Simulation summary

- amorphous SiO2 with 4.1 OH per nm², reaction O-H* + Ru(dmbd)(CO)3 → O-Ru(CO)3(dmbd·H)* (Ru(dmbd)(CO)3 = tricarbonyl(2,3-dimethylbutadiene)ruthenium) at a full inhibitor layer of (dimethylamino)trimethylsilane (bound by SiMe3(NMe2) + H* → SiC3H9* + C2H7N; 2.8 per nm²), less one molecule per cell,, 1.45 nm² cell: r²SCAN+rVV10 (remark: one patch of a glass that a learned potential made; the slab has a lower form) Bader atomic charge of the O atom taking part in the reaction, at the transition state -1.45 e, Bader atomic charge of the H atom taking part in the reaction, at the transition state 0.46 e, Bader atomic charge of the Ru atom taking part in the reaction, at the transition state 1.07 e, Bader atomic charge of the C atom taking part in the reaction, at the transition state -0.37 e
- fluorinated α-Al2O3(0001), with 15.3 bridging F per nm², etch step *AlF3 + *O + HF(g) + HF(g) → *AlF3-F + *O-H + HF(g) (HF splitting its H-F bond over AlF3 and O, with a second HF as the proton's relay), cell area 1.37 nm²: r²SCAN+rVV10 q_TS(O) of the reacting atom (Bader) -1.60 e, q_TS(Al) of the reacting atom (Bader) 2.63 e